{"compound": "Fe4IrAl5", "space_group": "#123", "system": "(110) facet, 4.1 Å film", "method": "DFT-PBEsol", "mean distance to the nearest neighbour [Å]": 2.499, "distance between the film's outermost nuclei [Å]": 2.905, "shortest distance between two atoms [Å]": 2.466}
{"compound": "Ta3Ru4Al", "space_group": "#123", "system": "(110) facet, 6.5 Å film", "method": "DFT-r2SCAN", "mean distance to the nearest neighbour [Å]": 2.621, "distance between the film's outermost nuclei [Å]": 4.558, "shortest distance between two atoms [Å]": 2.559}
{"compound": "Co2Pt2NiAl", "space_group": "#12", "system": "(010) facet, 7.4 Å film", "method": "DFT-r2SCAN", "mean distance to the nearest neighbour [Å]": 2.485, "distance between the film's outermost nuclei [Å]": 5.757, "shortest distance between two atoms [Å]": 2.446}
{"compound": "americium diiodide", "space_group": "#14", "system": "(001) facet, 15.2 Å film", "method": "DFT-PBEsol", "mean distance to the nearest neighbour [Å]": 3.123, "distance between the film's outermost nuclei [Å]": 14.67, "shortest distance between two atoms [Å]": 3.010}